Computed values

| compound | symmetry | functional | total magnetic moment per atom [μB/atom] |
|---|---|---|---|
| Ni2CuAl | Fm-3m | DFT-r2SCAN | 0.08 |
| Si2PH | Pnma | DFT-r2SCAN | 0.00 |
| tin monosulfide | C2/m | HSE06+D3 | 0.00 |
| SeOCl2 | Pmn21 | DFT-r2SCAN | 0.00 |